Within HSE06 hybrid DFT, a Si atom (bonded to 4 O at 1.61 to 1.64 Å; 5.7 Å into the amorphous SiO2 from the interface) in a stack of m-phase ZrO2(001) on an amorphous SiO2 layer (remark: one small model of the interface) is found to have an intrinsic-atomic-orbital (IAO) charge of Si (ground state) of 1.86 e.
wurtzite AlN with Nd on 25% of the cation sites (stress-free, one quasi-random Al36Nd12N48 cell, single domain) was studied in HSE06 hybrid DFT (remark: the same calculation in r2SCAN+rVV10 missed its lab check), where its piezoelectric constant d33 equals 8.6 pm/V, its piezoelectric constant d31 equals -4.3 pm/V, its piezoelectric constant d15 equals -7.2 pm/V and its piezoelectric constant d33,f of a clamped film (along c) equals 5.26 pm/V.
the gas-phase dissociative ionization e⁻ + IrCp(PH3) → IrCp + PH3⁺ + 2 e⁻ was studied in B2GP-PLYP-D3(BJ)//ωB97X-D3(BJ) (remark: not checked against measurements), where its thermochemical threshold energy at 0 K equals 12.22 eV.
a free-standing ZrO2 slab (parent phase: antipolar orthorhombic Pbca, orientation: (001), cation layers: 4) (pristine surface, indexed using lattice parameters 10.1, 5.3 and 5.1 Å) was studied in r2SCAN on r2SCAN+rVV10 geometries (remark: not checked against measurements), where its energy of the crystal that it was cut from relative to the bulk monoclinic (P21/c) phase equals 39.8 meV per cation.
Within DD-RSH-CAM, a Mg interstitial (Mg_{i}) in 2H-MoSe2 (remark: a further charge may be stable; a lower state may be missing; this method missed its lab check) is found to have a highest stable charge of 2 e and a lowest stable charge of 0.00 e.
Within transition-state theory on r2SCAN+rVV10, the reaction N-H* + MoO2Cl2 → N-MoO2Cl* + HCl on NH-terminated TiN(111) (a full NH monolayer on the sites of the next N layer) (cell footprint 0.93 nm², gas pressure set to 10 Pa) (remark: this method missed its lab check on sticking probabilities; crowded by its periodic images; the adsorbed molecule is an ion) is found to have a log10 of the net rate per site in s⁻¹, ignoring competing reactions (150 °C) of -2.6, a log10 of the net rate per site in s⁻¹, ignoring competing reactions (250 °C) of -1.6, a log10 of the net rate per site in s⁻¹, ignoring competing reactions (350 °C) of -1.5 and a log10 of the net rate per site in s⁻¹, ignoring competing reactions (450 °C) of -1.3.
Within rev-vdW-DF2, the surface step W(C6H6)(ads) → W(ads) + C6H6(ads) on tetragonal-phase WSi2(112) with Si termination (remark: this method missed its lab check; only an estimate, as no saddle converged) is found to have an activation barrier from the adsorbed reactant of 2.33 eV.
Within r2SCAN+rVV10//rev-vdW-DF2, the reaction HI* + O* → OH* + I* on Si-terminated hexagonal MoSi2(10-11) (remark: the same calculation in rev-vdW-DF2 missed its lab check) is found to have an activation barrier from the separately adsorbed reactants of 0.12 eV.